Relaxed structures from a DFT study of these cases:
- the sublimation CdBr2(s) → CdBr2(g); layered structure
- the sublimation 2 CdBr2(s) → Cd2Br4(g); layered structure
- gaseous CdBr2 in the saturated vapor over solid CdBr2; layered structure
- gaseous Cd2Br4 in the saturated vapor over solid CdBr2; layered structure
- gaseous Cd2Br4, the dimer of CdBr2

They can include metastable forms, forms that only their symmetry keeps from distorting, and reference structures, such as a clean host or a free molecule. Many lattices were held, and may come from another functional.

The crystal (CdBr2), relaxed in rev-vdW-DF2 with the lattice free:
{"group": "R-3m", "cell": {"a": 4.021, "c": 18.88}, "sites": [["Br", "6c", 0, 0, 0.2499], ["Cd", "3a", 0, 0, 0]]}
